DD-r2SCAN run on monoclinic HfO2, phosphorus-on-oxygen substitution, on the O site with 4 Hf neighbours at a mean 2.20 Å, net spin 0 μB at charge +3 and 1 μB at charge +2, in a metastable form at charge +2 (remark: it has rearranged away from the named sites; one charge is never the lowest (negative U); such values missed their lab check) finished: Franck–Condon relaxation energy in charge state +3 after a vertical transition from charge state +2 = 1.23 eV, Huang–Rhys factor in charge state +3, starting from the geometry of charge state +2 = 41, effective vibrational quantum ħΩ at charge +3 along the generalized coordinate Q between charge states +3 and +2 = 25 meV, Franck–Condon relaxation energy in charge state +2 after a vertical transition from charge state +3 = 1.09 eV, Huang–Rhys factor in charge state +2, starting from the geometry of charge state +3 = 34, effective vibrational quantum ħΩ at charge +2 along the generalized coordinate Q between charge states +3 and +2 = 26 meV
r2SCAN run on quartz (SiO2) [P3221], carbon-on-silicon substitution, net spin 1 μB at charge +1 and 0 μB at charge 0 (remark: from an extrapolated curve; such values missed their lab check) finished: Franck–Condon relaxation energy in charge state +1 after a vertical transition from charge state 0 = 1.65 eV
HISS run on beta-Si3N4, vanadium-on-silicon substitution, net spin 1 μB at charge 0 and 2 μB at charge -1 (remark: such values missed their lab check) finished: Franck–Condon relaxation energy in charge state 0 after a vertical transition from charge state -1 = 0.87 eV, Huang–Rhys factor in charge state 0, starting from the geometry of charge state -1 = 11, effective vibrational quantum ħΩ at charge 0 along the generalized coordinate Q between charge states 0 and -1 = 75 meV, Franck–Condon relaxation energy in charge state -1 after a vertical transition from charge state 0 = 0.89 eV, Huang–Rhys factor in charge state -1, starting from the geometry of charge state 0 = 11, effective vibrational quantum ħΩ at charge -1 along the generalized coordinate Q between charge states 0 and -1 = 72 meV